DFT results

[MS-B86bl] Nb5 S4 [No. 87]: average DOS within approximately ±0.2 eV of the Fermi level = 0.511 states/eV per atom
[DFT (r2SCAN)] Hf4GaGeC2 [P-6m2], (11-20) surface, 8.2 Å film: average DOS within approximately ±0.2 eV of the Fermi level = 0.581 states/eV per atom
[WC] In4 Nb1 Rh5 (101) surface [No. 123], 11.9-Å-thick slab: average DOS within approximately ±0.2 eV of the Fermi level = 0.584 states/eV per atom
[hybrid DFT (HSE06)] As1 In3 N1 Sb1 [No. 8]: average DOS within approximately ±0.2 eV of the Fermi level = 0.065 states/eV per atom
[DFT (r2SCAN)] Ga-III [No. 139]: average DOS within approximately ±0.2 eV of the Fermi level = 0.339 states/eV per atom, avg. Fermi velocity v_F = 18.18 10⁵ m/s
[r2SCAN+D3(BJ)-ATM] Al1 Ca1 Cu1 (100) surface [No. 62], 14.0-Å-thick slab: average DOS within approximately ±0.2 eV of the Fermi level = 0.399 states/eV per atom
[mBEEF] Te2 Ti1 [No. 166], nanosheet, 1L: average DOS within approximately ±0.2 eV of the Fermi level = 0.411 states/eV per atom
[r2SCAN+SOC] Al1 Ga2 Sr1 (001) surface [No. 62], 11.4-Å-thick slab (remark: doubtful): average DOS within approximately ±0.2 eV of the Fermi level = 0.371 states/eV per atom